First-principles data

CdGaPSe [R3m] was studied in PBEsol, where its volume equals 24 Å^3/atom.
Within r2SCAN, Al2InScN4 [R3m, rhombohedral] is found to have a m_h* (harmonic average over directions) of 0.699 m₀.